[WC] Au2Cu3 [I4/mmm], at 6 GPa: electronic DOS in a window of about ±0.2 eV centered on the Fermi energy = 0.288 states/eV per atom
[r²SCAN+SOC] Hf2MoCu [P4/mmm], at the lattice parameters of Hf2MoPt: electronic DOS in a window of about ±0.2 eV centered on the Fermi energy = 0.877 states/eV per atom, average Fermi velocity = 3.886 10⁵ m/s
[HSE06] Y2Ru3Pt [R-3m]: electronic DOS in a window of about ±0.2 eV centered on the Fermi energy = 0.386 states/eV per atom
[LDA] TiPtS2Se2 [P3m1], -2% axial strain in the [1-100] direction: electronic DOS in a window of about ±0.2 eV centered on the Fermi energy = 0.208 states/eV per atom
[PBEsol] VW [Cmme], at the lattice parameters of TaW: electronic DOS in a window of about ±0.2 eV centered on the Fermi energy = 1.092 states/eV per atom, average Fermi velocity = 3.662 10⁵ m/s
[N12] YB2 [C2/m], at the lattice parameters of YC2: electronic DOS in a window of about ±0.2 eV centered on the Fermi energy = 0.343 states/eV per atom
[LDA] SrRuRhSi2 [I-4m2]: electronic DOS in a window of about ±0.2 eV centered on the Fermi energy = 0.429 states/eV per atom
[revTPSS] Nb2VRh [P4/mmm], +1.5% biaxial strain in the (001) plane: electronic DOS in a window of about ±0.2 eV centered on the Fermi energy = 0.900 states/eV per atom, average Fermi velocity = 2.984 10⁵ m/s, ΔE vs. the undeformed cell = 6.584 meV/atom, average in-plane stress (tensile positive) = 4.575 GPa